According to DFT-LDA, PbInO2 (R-3m) has a calculated density of 9.15 g/cc, a formation energy with respect to competing phases of 67 meV/atom and a N(E$_{F}$) of 0.11 per eV per atom. According to r²SCAN+U, trigonal YGa$_{8}$V$_{7}$O$_{24}$ (yttrium gallium vanadium oxide) (P-3m1) has a mean atomic volume of 10.6 Å³ per atom. According to r²SCAN+rVV10, trigonal ordered Mg$_{0.8}$Cd$_{0.2}$Te (P3m1) has a K$_{0}$ of 39 GPa. According to r2SCAN meta-GGA, monoclinic GdP$_{5}$ (gadolinium phosphide) (P2$_{1}$/m) has a formation energy per atom of -0.64 eV per atom.